crystal & space group & case & method & remark & result \\
\hline
Mg4Ag5In & P4/mmm & (001) surface & RPBE & on the In side of (001), nearest to In & activation barrier E$_a$ for dissociating gaseous H$_2$ on the surface, calculated with the RPBE functional 1.23 eV; RPBE transition-state energy for H$_2$ dissociation 1.23 eV; dissociative chemisorption energy of H$_2$ with fragments on neighbouring sites at the RPBE level 0.85 eV \\
Ga$_2$AuTi & P4/mmm & (111) surface & RPBE & on (111), next to Ti & activation barrier E$_a$ for dissociating gaseous H$_2$ on the surface, calculated with the RPBE functional 0.18 eV; dissociation barrier of adsorbed H$_2$ (RPBE) 0.40 eV; RPBE transition-state energy for H$_2$ dissociation 0.18 eV \\
Ag$_2$Mg$_3$ & I4/mmm & (001) surface & RPBE & on (001), next to Mg & activation barrier E$_a$ for dissociating gaseous H$_2$ on the surface, calculated with the RPBE functional 1.18 eV; RPBE transition-state energy for H$_2$ dissociation 1.18 eV; dissociative chemisorption energy of H$_2$ with fragments on neighbouring sites at the RPBE level 0.18 eV \\
Zr5Al2C3 & R-3m & (0001) surface & RPBE & on the Zr side of (0001), nearest to Zr & activation barrier E$_a$ for dissociating gaseous H$_2$ on the surface, calculated with the RPBE functional 0.184 eV; RPBE transition-state energy for H$_2$ dissociation 0.18 eV \\